First-principles data

[PBEsol (partly with r2SCAN force constants) + T-matrix and Boltzmann transport] ZnInGaO4 (IGZO) [R3m, rhombohedral], vanadium-on-indium substitution, ordered model, charge +2, no free-carrier scattering, 1e20 defects/cm³, 300 K, relaxation-time approximation (remark: the same calculation in r2SCAN missed its lab check on dopants that give free carriers; the defect's scattering is probably a little low; the change in the bonds probably reaches beyond the atoms calculated; the real, disordered material conducts heat much less well): phonon mean free path at 50% cumulative thermal conductivity = 220 nm